Computed values

According to r2SCAN+rVV10, interstitial Ta in GaAlSb2 (P-4m2) (an ordered alloy) has a Q_Bader(Ta), q = +2 of 0.74 e, a Q_Bader(Ta), q = +1 of 0.65 e and a Q_Bader(Ta), q = 0 of 0.56 e.
According to PBE0-D3(BJ) on r2SCAN+rVV10 geometries, one Ar atom in a-CaMgSi2O6 (at one cell's bottleneck, in a ring of 1 Ca, 2 Mg, 3 Si and 6 O atoms, centred 1.12 Å from the nearest atom of the undisturbed glass, closest contact Ar to O 2.60 Å) (remark: not checked against measurements; a learned potential made the glass; bonds of the glass change) has a gas permeation barrier, taken as the maximum insertion energy along the easiest path through the glass with respect to the free gas of 2.10 eV and an overall diffusion barrier along the optimal minimum-energy path (MEP) through the glass, referenced to the lowest-energy site of 1.34 eV.
According to rev-vdW-DF2//r2SCAN+rVV10, RuO4 on clean Si0.5Ge0.5(100)-p(2×2) with buckled dimers (coverage 0.82 per nm², reacted: split into RuO (on Ge and Si), 2 × O (on Ge and Si) and O (on Si), 3 Ru-O bonds opened) (remark: the same calculation in r2SCAN+rVV10 missed its lab check; one random arrangement of the alloy; other products may be lower) has a reactive adsorption energy relative to the gas-phase molecule (negative = exothermic) of -6.68 eV.
According to r2SCAN, an O atom (bonded to 3 In; 3.45 Å from the defect) at interstitial H (charge -1; as a hydroxyl; nearest metals In at 2.6 Å, In at 2.7 Å, In at 2.8 Å, Zn at 3.2 Å and In at 3.2 Å) in amorphous In-Ga-Zn oxide (In:Ga:Zn = 4:1:1) (remark: not checked against measurements; a learned potential made the glass; it may ionize in a larger cell; metals trap two of the electrons, and in HSE06 such forms are almost never as stable as charge +1; without the cell's charged background, about 0.2 eV higher per unit of positive charge; with the core hole its sign may differ) has an initial-state oxygen 1s core-electron binding energy minus its mean value in the film without defects of -0.14 eV and an O 1s binding energy shift in the initial-state approximation, relative to the same atom without the defect of -0.01 eV.
According to ωB97M-V//r2SCAN+rVV10, the reaction Hf(CH3COO)4* → Hf vacancy + Hf(CH3COO)4(g) at a top Hf atom (originally bonded to 6 F; already out on the surface, 6.3 Å from its lattice site) on surface-fluorinated monoclinic HfO2(-111) (F coverage: 18.3 atoms/nm²) (in a rebuilt form of the surface, 1.31 nm² cell) (remark: not checked against measurements; crowded by its periodic images; includes a rearrangement of the surface; the surface has many rebuilt forms, and lower ones may exist; the surface is metastable, as it has a lower form) has an etch product desorption energy of 4.70 eV.
According to HSE06 ΔSCF on r2SCAN geometries, Hf on Zr's site next to Y on Zr's site in monoclinic ZrO2 (P21/c) (charge -1, atom: O with 2 Zr at 2.14 to 2.22 Å, 1 Hf at 2.18 Å and 1 Y at 2.25 Å, 2.2 Å from the defect) (remark: such values missed their lab check) has an O 1s core-level shift relative to the same site in the perfect crystal of -0.29 eV and a ΔEB(O 1s) relative to the perfect-crystal O site average of -0.05 eV.
At the r2SCAN with half a core hole level, an O atom (neighbours Ga at 1.85 Å (which has 4 O), Zn at 2.07 Å (5 O), Zn at 2.09 Å (4 O), Zn at 2.31 Å (5 O)) in amorphous ternary oxide containing gallium and zinc in a mole ratio of 1 to 2 (defect-free, quenched sample 3, 1 eV broadening, energy scale calibrated to ZnO's measured peak) (remark: such values missed their lab check; a learned potential made the glass) shows an O K-edge absorption onset at a cross section of 0.25 Mb of 531.89 eV, an O K-edge XAS intensity-weighted average energy (IWAE, 528–548 eV) of 538.53 eV, a photon energy of the 1st of 3 absorption maxima at the oxygen K edge of 533.9 eV, an O K-edge absorption peak energy (2nd of 3 peaks) of 535.8 eV and an oxygen K-edge NEXAFS peak position (3rd peak out of 3) of 541.6 eV.
At the DD-PBE0 on HSE06 geometries level, a substitutional Co impurity at the Ti site (Co(Ti)) in rutile O2Ti (P4_2/mnm) (charge +2, spin 3/2, about Cs symmetry, nucleus: Co with 6 O at 1.81 to 1.91 Å, part of the defect, 1.83 Å from the atom with the most spin) (remark: not checked against measurements; a lower, rearranged state exists) shows a cobalt-59 electric quadrupole coupling constant eQV_zz/h of 84.2 MHz.
At the harmonic transition-state theory on r2SCAN+rVV10//rev-vdW-DF2 level, the reaction Ni(CH2CHCH2)(Cp)* → Ni(CH2CHCH2)* + (Cp)* on Ni-terminated δ-Ni2Si(100) (axes b < a < c) precovered with 7.6 H per nm² (1.05 nm² cell) (remark: the same calculation in rev-vdW-DF2 missed its lab check on clean surfaces' barriers; the layer rearranges into a higher form than its reference, and a lower one may exist; an adsorbate's ring lies on the surface, and has nearly left its metal; may be too fast, as any rise to the separated fragments isn't counted) shows a log10 k_fwd (s⁻¹) at 200 °C of 11.9, a log10 k_fwd (s⁻¹) at 300 °C of 12.2 and a log10 k_fwd (s⁻¹) at 400 °C of 12.3.
At the RPBE//r2SCAN+rVV10 level, the etch step CH3Cl(g) → CH3 (on 1 As) + Cl (on 1 Ga) (CH3Cl breaking its C-Cl bond) on bare GaAs(110) slab (1.35 nm² cell) (remark: not checked against measurements) shows an energy change on adsorption of the intact reactant (negative if bound) of 0.09 eV and a reaction energy ΔEr (product relative to isolated reactants) of -0.70 eV.
According to HISS, an interfacial N dangling bond backed by three Ga, with F added, in HfO2/GaN(0001) (1.2 Å into the GaN from interface 2, the N face, (000-1), of GaN against HfO2) (remark: one site in one model; the site was built around H, so may be tight; a lower structure may be missing; the passivant doesn't stay bonded at the defect; the defect moves or rebonds away from this site; not checked against measurements) has a dissociation energy for release of a free F atom, defect charge q = -1 in both initial and final states of 2.99 eV.
According to r2SCAN, an O atom (bonded to 1 In, 1 Ga and 1 Zn; 3.34 Å from the defect) at an O vacancy with one H 4.0 Å away (charge -1; as H on metal; the missing O was bonded to 2 Ga and 2 Zn; the metals nearest to the vacant site are Ga at 1.3 Å, Zn at 1.8 Å, Zn at 2.0 Å, Zn at 3.1 Å and Ga at 3.6 Å) in amorphous In-Ga-Zn oxide (In:Ga:Zn = 1:3:6) (remark: such values missed their lab check; a learned potential made the glass; metals trap two of the electrons, and in HSE06 such forms are almost never as stable as charge +1; includes a lasting rearrangement of the glass) has a ¹⁷O quadrupolar coupling constant C_Q of 4.85 MHz and an electric-field-gradient (EFG) asymmetry η of 0.32.
At the RPBE level, Mg at the Mo(110)/TaN(0001) coincidence interface with N-terminated WC-type TaN (one solute atom per 1.05 nm², matched at 15:14 surface cells, rotated by 0.4°, TaN strained by 1.4% and -0.7%) (remark: the same calculation in r2SCAN missed its lab check; an idealized interface, with no sites tried inside the TaN; the fracture surfaces are metastable) shows a solute-induced change in the work of separation per solute atom in the Rice-Wang model, solute on the Mo side after fracture (negative = embrittling) of -0.63 eV.
According to r2SCAN+rVV10, the C interstitial (C(i)) in Bi3SbTe6 (R-3m) (an ordered alloy) (remark: the spin is unsure; a lower state may be missing) has a number of unpaired electrons per defect of charge +4 of 0.0, a number of unpaired electrons per defect of charge +1 of 1, a number of unpaired electrons per defect of charge -2 of 0.0 and an on-site magnetic moment of C in the +1 charge state, integrated over the PAW sphere of 0.35 μB.
At the rev-vdW-DF2 level, the band of the bend of SiH bonded to two Si and Sn (the higher in wavenumber of 2 such; one mode per cell) at the reacting site before the step H* + H* → H2(g) (at the two atoms of one dimer (Si-H and Sn-H)) on 2×1 Si(001) surface (clean except at the reaction site) (2.4 nm² cell) (remark: not checked against measurements) shows a per-cell infrared absorption intensity for light polarized normal to the surface of 0.0 km/mol.
According to r2SCAN, In interstitial in a-La2Si2O7 (charge +1, Fermi level at mid-gap, mean over cells' lowest sites) (remark: not checked against measurements; a learned potential made the glass) has a solution energy referenced to bulk In of 0.47 eV and a solution energy relative to a free indium atom of -1.92 eV.